Computed values

Task: estimate the r²SCAN+rVV10 result for melt-quenched amorphous 58.7In2O3–41.3SnO2 (mol%) (remark: a learned potential made the glass).
Answer: density 6.798 g cm⁻³, elastic modulus 108 GPa, mean cation coordination number 5.71, avg. bond length 2.137 angstrom and formation energy relative to the pure elements -1.77 eV/atom

Task: estimate the r2SCAN result for melt-quenched amorphous 20.7Al2O3–33.3SiO2–33.3TiO2–12.7B2O3 (mol%) (remark: a learned potential made the glass).
Answer: static relative permittivity 8.19

Q: What does HSE06 give for melt-quenched amorphous As41S59 (remark: a learned potential made the glass)?
A: The theoretical E_g (without band tails) is 2.63 eV.

Task: estimate the r2SCAN result for melt-quenched amorphous Si90H10 (2.199 g/cm3) (remark: a learned potential made the glass).
Answer: static relative permittivity 14.7

Task: estimate the r²SCAN+rVV10 result for melt-quenched amorphous Si34N29B28H9 (2.519 g/cm3) (remark: a learned potential made the glass).
Answer: elastic modulus 167 GPa, mean coordination number (MCN) 3.70, avg. bond length 1.840 angstrom, formation energy relative to the pure elements -0.383 eV/atom and mean normal stress (positive in compression) 4.1 GPa

Task: estimate the r²SCAN+rVV10 result for amorphous As47Se53 (remark: a learned potential made the glass).
Answer: density 4.409 g cm⁻³, elastic modulus 14.7 GPa, mean coordination number (MCN) 2.47, avg. bond length 2.435 angstrom and formation energy relative to the pure elements -0.0240 eV/atom

Q: What does r²SCAN+rVV10 give for melt-quenched amorphous Zr0.58Hf0.42O1.217N0.522 (remark: a learned potential made the glass)?
A: The density is 7.473 g cm⁻³, the elastic modulus is 158 GPa, the mean cation coordination number is 6.23, the avg. bond length is 2.149 angstrom and the formation energy relative to the pure elements is -3.05 eV/atom.

Q: What does a learned potential give for melt-quenched amorphous 43.1Al2O3–19.8La2O3–27.6SiO2–9.5Sc2O3 (mol%)?
A: The density is 3.867 g cm⁻³, the total atom concentration is 74.95 atoms/nm³ and the mean cation coordination number is 5.062.

Task: estimate the r2SCAN result for a-Co69B31 (remark: a learned potential made the glass).
Answer: density 8.045 g cm⁻³, mean coordination number (MCN) 11.9, avg. bond length 2.345 angstrom and formation energy relative to the pure elements -0.0132 eV/atom

Q: What does r²SCAN+rVV10 give for amorphous Y76Sr24 oxide (remark: a learned potential made the glass)?
A: The density is 4.864 g cm⁻³, the elastic modulus is 86.7 GPa, the mean cation coordination number is 5.77, the avg. bond length is 2.327 angstrom and the formation energy relative to the pure elements is -3.62 eV/atom.

Task: estimate the r2SCAN result for melt-quenched amorphous Zr0.81Hf0.14Si0.05O0.8N0.8 (remark: a learned potential made the glass).
Answer: static relative permittivity 30.5

Task: estimate the r2SCAN result for amorphous Si35Ge26S39 (remark: a learned potential made the glass).
Answer: static relative permittivity 11.9

Task: estimate the r²SCAN with HSE06's shift result for melt-quenched amorphous 94.7TiO2–5.3Nb2O5 (mol%) (remark: a learned potential made the glass).
Answer: theoretical E_Tauc 4.02 eV and index of refraction at 633 nm 2.422

Task: estimate the r2SCAN result for melt-quenched amorphous 38.5In2O3–35.4ZnO–15.4Ga2O3–10.8GeO2 (mol%) (remark: a learned potential made the glass).
Answer: static relative permittivity 13.9

Q: What does r²SCAN+rVV10 give for melt-quenched amorphous Si0.68Al0.32O0.649N0.794 (remark: a learned potential made the glass)?
A: The density is 2.901 g cm⁻³, the elastic modulus is 180 GPa, the mean cation coordination number is 4.06, the avg. bond length is 1.754 angstrom and the formation energy relative to the pure elements is -1.90 eV/atom.

Q: What does r²SCAN+rVV10 give for melt-quenched amorphous Hf0.77Si0.15Zr0.08O0.959N0.694 (remark: a learned potential made the glass)?
A: The density is 8.632 g cm⁻³, the elastic modulus is 149 GPa, the mean cation coordination number is 5.67, the avg. bond length is 2.087 angstrom and the formation energy relative to the pure elements is -2.70 eV/atom.

Q: What does r2SCAN give for melt-quenched amorphous 48.1Ta2O5–51.9HfO2 (mol%) (remark: a learned potential made the glass)?
A: The static relative permittivity is 17.1.

Q: What does r2SCAN give for melt-quenched amorphous 50.8Al2O3–23.8HfO2–17.5ZrO2–7.9Y2O3 (mol%) (remark: a learned potential made the glass)?
A: The static relative permittivity is 12.6.

Task: estimate the r²SCAN with HSE06's shift result for amorphous Sb17Ge11Si6Te66 (remark: a learned potential made the glass).
Answer: index of refraction at 1550 nm 4.421

Task: estimate the r²SCAN+rVV10 result for melt-quenched amorphous 37.5HfO2–37.5ZrO2–17.5Ta2O5–7.5Lu2O3 (mol%) (remark: a learned potential made the glass).
Answer: density 7.865 g cm⁻³, elastic modulus 129 GPa, mean cation coordination number 6.35, avg. bond length 2.101 angstrom and formation energy relative to the pure elements -3.50 eV/atom

Task: estimate the r²SCAN with HSE06's shift result for amorphous Hf36Sc26Zr23Al15 oxide (remark: a learned potential made the glass).
Answer: theoretical E_Tauc 5.32 eV and index of refraction at 633 nm 2.069

Q: What does r²SCAN+rVV10 give for melt-quenched amorphous 91.3HfO2–8.7La2O3 (mol%) (remark: a learned potential made the glass)?
A: The density is 8.850 g cm⁻³, the elastic modulus is 140 GPa, the mean cation coordination number is 6.51, the avg. bond length is 2.178 angstrom and the formation energy relative to the pure elements is -3.75 eV/atom.

Q: What does r2SCAN give for a-Ti39Zr32W29 (remark: a learned potential made the glass)?
A: The density is 8.937 g cm⁻³, the mean coordination number (MCN) is 12.5, the avg. bond length is 2.996 angstrom and the formation energy relative to the pure elements is 0.180 eV/atom.

Q: What does r²SCAN+rVV10 give for melt-quenched amorphous 36.1La2O3–54.4ZrO2–9.5TeO2 (mol%) (remark: a learned potential made the glass)?
A: The density is 5.801 g cm⁻³, the elastic modulus is 87.3 GPa, the mean cation coordination number is 6.35, the avg. bond length is 2.314 angstrom and the formation energy relative to the pure elements is -3.52 eV/atom.